compound	system	method	remark	activation barrier (from the adsorbed state) [eV]	transition-state energy (relative to the separated reactants) [eV]	reverse barrier (from the adsorbed products) [eV]	overall barrier (largest rise from any state to a later one, desorption included) [eV]
hydroxylated rutile SnO2(110), with 4.7 terminal OH and 4.7 bridging OH per nm²	reaction O-H* + SnH4 → O-SnH3* + H2 (first ligand exchange), 1.29 nm² cell	rev-vdW-DF2//r²SCAN+rVV10	r2SCAN+rVV10 missed its lab check on barriers; sensitive to the slab's thickness	1.01	0.76	1.03	1.01